dissociative ionization of gaseous Y(NH₂)₃ by electron impact to give Y(NH₂)₂ + NH₂⁺ + 2 e⁻ by PBE0-D3(BJ)//ωB97X-D3(BJ) (remark: not checked against measurements) => 0 K thermochemical limit for the reaction 15.11 eV
gas-phase dissociative ionization e⁻ + TiCpBr → TiBr + Cp⁺ + 2 e⁻ by ωB97M-V//ωB97X-D3(BJ) (remark: not checked against measurements; unsure, as CCSD(T) disagrees) => 0 K thermochemical limit for the reaction 12.94 eV
polar dissociation of an isolated WF₄(NH₂) molecule to WF₄⁺ and NH₂⁻ by electron impact by B2GP-PLYP-D3(BJ)//ωB97X-D3(BJ) (remark: not checked against measurements) => 0 K thermochemical limit for the reaction 11.97 eV
the gas-phase dissociative electron attachment e⁻ + CF3CHO → CF3CO⁻ + H, parent molecule: trifluoroacetaldehyde by PBE0-D3(BJ)//ωB97X-D3(BJ) (remark: not checked against measurements) => 0 K thermochemical limit for the reaction 2.41 eV
gas-phase DEA channel P(OH) + e⁻ → P⁻ + OH by B2GP-PLYP-D3(BJ)//ωB97X-D3(BJ) (remark: not checked against measurements) => 0 K thermochemical limit for the reaction 3.04 eV
dissociative electron attachment to gas-phase RhOBr₂ yielding Br⁻ and RhOBr by CCSD(T)//ωB97X-D3(BJ) (remark: not checked against measurements; some of this molecule's thresholds have a large triples correction) => 0 K thermochemical limit for the reaction -0.80 eV
In(OH)₂⁻ + H dissociation channel of electron attachment to an isolated InH(OH)₂ molecule by PBE0-D3(BJ)//ωB97X-D3(BJ) (remark: not checked against measurements) => 0 K thermochemical limit for the reaction 0.47 eV
gas-phase dissociative electron attachment e⁻ + SbH2Et → SbH2 + C2H5⁻ by ωB97M-V//ωB97X-D3(BJ) (remark: not checked against measurements) => 0 K thermochemical limit for the reaction 2.49 eV
the gas-phase dissociative electron attachment e⁻ + In(OiPr)2 → In(OiPr)⁻ + OiPr by B2GP-PLYP-D3(BJ)//ωB97X-D3(BJ) (remark: not checked against measurements) => 0 K thermochemical limit for the reaction 1.10 eV
gas-phase ion-pair formation e⁻ + InMe2(OH) → InMe2⁺ + OH⁻ + e⁻ by r2SCAN-D4//ωB97X-D3(BJ) (remark: not checked against measurements) => 0 K thermochemical limit for the reaction 8.13 eV
the gas-phase dissociative ionization e⁻ + OsF6 → OsF5 + F⁺ + 2 e⁻ by ωB97M-V//ωB97X-D3(BJ) (remark: not checked against measurements) => 0 K thermochemical limit for the reaction 20.69 eV
dissociative ionization of gaseous Mo(CO)₅(OH₂) by electron impact to give Mo(CO)₄(OH₂) + CO⁺ + 2 e⁻ by ωB97M-V//ωB97X-D3(BJ) (remark: not checked against measurements) => 0 K thermochemical limit for the reaction 15.57 eV
gas-phase dissociative electron attachment e⁻ + TaCl4(OMe) → TaCl3(OMe)⁻ + Cl by ωB97M-V//ωB97X-D3(BJ) (remark: not checked against measurements; far from the other functionals; spin-contaminated) => 0 K thermochemical limit for the reaction 2.18 eV
gas-phase ion-pair formation e⁻ + cyclopentanone → C5H7O⁺ (SMILES O=C1[CH]CCC1) (rearranged) + H⁻ + e⁻ by ωB97M-V//ωB97X-D3(BJ) (remark: not checked against measurements) => 0 K thermochemical limit for the reaction 10.58 eV
production of NH₂⁻ plus TiF by dissociative attachment of a free electron to vapor-phase TiF(NH₂) by B2GP-PLYP-D3(BJ)//ωB97X-D3(BJ) (remark: not checked against measurements) => 0 K thermochemical limit for the reaction 3.40 eV
gas-phase ion-pair formation e⁻ + HfCp(OH) → HfCp⁺ + OH⁻ + e⁻ by r2SCAN-D4//ωB97X-D3(BJ) (remark: not checked against measurements; a ground state's spin is unsure) => 0 K thermochemical limit for the reaction 9.99 eV
gas-phase dissociative electron attachment e⁻ + MoCl2(OEt) → MoCl(OEt) + Cl⁻ by B2GP-PLYP-D3(BJ)//ωB97X-D3(BJ) (remark: not checked against measurements) => 0 K thermochemical limit for the reaction 0.76 eV
gas-phase dissociative electron attachment e⁻ + PCl2(NHMe) → PCl2 + NHMe⁻ by PBE0-D3(BJ)//ωB97X-D3(BJ) (remark: not checked against measurements) => 0 K thermochemical limit for the reaction 2.91 eV
gas-phase dissociative ionization e⁻ + TaF4(NHtBu) → TaF3(NHtBu)⁺ + F + 2 e⁻ by r2SCAN-D4//ωB97X-D3(BJ) (remark: not checked against measurements) => 0 K thermochemical limit for the reaction 12.37 eV
gas-phase dissociative ionization e⁻ + BMe2(O2CH) → BMe(O2CH)⁺ + CH3 + 2 e⁻ by PBE0-D3(BJ)//ωB97X-D3(BJ) (remark: not checked against measurements) => 0 K thermochemical limit for the reaction 10.53 eV
gas-phase dissociative electron attachment e⁻ + La(OMe)2 → La(OMe)⁻ + OCH3 by B2GP-PLYP-D3(BJ)//ωB97X-D3(BJ) (remark: not checked against measurements; spin-contaminated) => 0 K thermochemical limit for the reaction 4.34 eV
Hf(O)H⁻ + H dissociation channel of electron attachment to an isolated Hf(O)H₂ molecule by B2GP-PLYP-D3(BJ)//ωB97X-D3(BJ) (remark: not checked against measurements) => 0 K thermochemical limit for the reaction 1.49 eV
gas-phase dissociative ionization e⁻ + SiH3(SMe) → SiH2(SMe) + H⁺ + 2 e⁻ by CCSD(T)//ωB97X-D3(BJ) (remark: not checked against measurements) => 0 K thermochemical limit for the reaction 17.40 eV
gas-phase dissociative ionization e⁻ + InMe(PH3) → InMe + PH3⁺ + 2 e⁻ by CCSD(T)//ωB97X-D3(BJ) (remark: not checked against measurements) => 0 K thermochemical limit for the reaction 9.94 eV